Calculated properties

At the HSE06 + one-dimensional multiphonon theory level, a vacancy of Ga in β-Ga2O3 (C2/m) (on the Ga site with 4 O neighbours at a mean 1.84 Å, net spin 1 μB at charge -2 and 0 μB at charge -3, in a metastable form at charge -3) (remark: one charge is never the lowest (negative U); an unsure charge correction; such values missed their lab check badly, and real capture can be far faster) shows a direct multiphonon capture cross-section at 300 K (electron capture at charge -2) of 1.5e-19 cm², a direct multiphonon capture cross-section at 150 K (electron capture at charge -2) of 1.3e-20 cm², a direct multiphonon capture cross-section at 450 K (electron capture at charge -2) of 5.2e-19 cm², a direct multiphonon capture coefficient at 300 K (electron capture at charge -2) of 3.4e-12 cm³/s and an activation energy of the capture cross-section near 300 K (electron capture at charge -2) of 0.08 eV.
At the scalar-relativistic LDA level, an isolated system of one neutral boron atom and one neutral krypton atom (lowest electronic state found, relative to the separate atoms) (remark: not checked against measurements) shows an interaction energy (2.6 Å apart) of -0.151 eV, an interaction energy (2.8 Å apart) of -0.159 eV and an interaction energy (3 Å apart) of -0.142 eV.
At the LAK level, NiPd2Te2 (Ibam) (r2SCAN structure, axes c < a < b) shows a product ρλ of resistivity and mean free path (constant mean free path, along a) of 17.6 ×10⁻¹⁶ Ω m², a product ρλ of resistivity and mean free path (constant mean free path, along b) of 15.9 ×10⁻¹⁶ Ω m², a product ρλ of resistivity and mean free path (constant mean free path, along c) of 17.7 ×10⁻¹⁶ Ω m² and a product ρλ of resistivity and mean free path (constant mean free path, from the conductivity's mean over directions) of 17.1 ×10⁻¹⁶ Ω m².
At the PBEsol level, PbTiO3 in its perovskite form ((001) film at -2% biaxial strain, space group P4mm, pseudocubic axes a ≤ b, single domain at 0 K and fixed strain) (remark: the same calculation in r2SCAN+rVV10 missed its lab check; the cell is polar, so this may be a frozen ferroelectric's response) shows a mean static permittivity of 129, a static permittivity normal to the film of 28.2, a static permittivity along a of 180, a static permittivity along b of 180 and a static permittivity along c of 28.2.
At the PBEsol (partly with r²SCAN force constants) + T-matrix and Boltzmann transport level, an interstitial tungsten atom in zinc blende GeSi (ordered model, neutral) (remark: the same calculation in r2SCAN missed its lab check; from a small supercell, whose images affect the defect strongly; the real, disordered material conducts heat much less well; the force constants are rough) shows a threshold defect concentration (lowering the lattice thermal conductivity at 300 K by 10%) of 1.7e+18 cm⁻³ and a threshold defect concentration (lowering the lattice thermal conductivity at 300 K by 50%) of 2.5e+19 cm⁻³.
At the HSE06-D3(BJ)//r²SCAN+rVV10 level, the reaction Sc* + TiCl4(g) → [1 Ti in Sc's place, with 1 Cl adsorbed]* + ScCl3(g) at a top Sc atom (originally bonded to 5 O) on bare bixbyite Sc2O3(111) (1.67 nm² cell) (remark: not checked against measurements) shows a reaction energy of the conversion of -1.02 eV.
According to CCSD(T)//ωB97X-D3(BJ), gaseous HNC (name: hydrogen isocyanide) has a vertical ionization energy of 12.05 eV and an adiabatic ionization energy of 12.02 eV.
According to PW6B95-D3(BJ)//ωB97X-D3(BJ), the gas-phase abstraction MoO2Br2 + CH3 → MoO2Br + CH3Br (remark: the same calculation in ωB97M-V missed its lab check on transition metals' reaction enthalpies) has a reaction enthalpy at 298 K of 52.9 kJ/mol.
According to PBE0-D3(BJ)//ωB97X-D3(BJ), the electron-attachment-induced fragmentation of vapor-phase VO2Cl into VO2⁻ and neutral Cl (remark: not checked against measurements) has a thermochemical threshold energy at 0 K of 2.18 eV.
At the LAK on r²SCAN geometries level, an O atom (bonded to 1 In, 1 Ga and 2 Zn; 3.90 Å from the defect) at an O vacancy (charge +2; the missing O was bonded to 2 In and 1 Zn; nearest metals In at 2.2 Å, In at 2.5 Å, Zn at 2.7 Å, Ga at 3.4 Å and Ga at 3.5 Å) in amorphous In-Ga-Zn-O (In:Ga:Zn = 1:3:2) (remark: such values missed their lab check; a learned potential made the glass; includes a lasting rearrangement of the glass) shows a quadrupole coupling C_Q of ¹⁷O of -2.31 MHz.
At the ωB97M-V/SMD//B3LYP-D4 level, Ge–Si bond cleavage in GeH2(OH)-SiH3 (a cluster model of SiGe) by HF in aqueous solution (3 further explicit waters, etchant at 1 mol/L, direct path with no adduct) (remark: this method missed its lab check; ωB97M-V's barriers for Ge and SiGe are far above those from measured etch rates) shows a Gibbs energy barrier at 25 °C (largest rise from the reactants or any minimum reached first) of 150.3 kJ/mol, a log10 of the Eyring rate per bond in s⁻¹ (25 °C, 1 mol/L of etchant) of -13.5 and a log10 of the second-order Eyring rate constant per bond in L mol⁻¹ s⁻¹ (25 °C, dilute limit) of -13.5.
At the HSE06-D3(BJ)//r²SCAN+rVV10 level, the reaction O-[C3H7Cl2Si]* + MoO2Cl2 → O-MoOCl2(O[C3H7Cl2Si])* at a full inhibitor layer of trichloro(propyl)silane (bound by Si(nPr)Cl3 + H* → SiC3H7Cl2* + HCl; 2.7 per nm²) on amorphous Al2O3 with 7.2 OH per nm² (1.11 nm² cell) (remark: not checked against measurements; an unconfirmed saddle; one patch of a glass that a learned potential made; the slab has a lower form) shows a transition-state energy (relative to the separated reactants) of 0.24 eV and an activation barrier (from the adsorbed state) of 1.13 eV.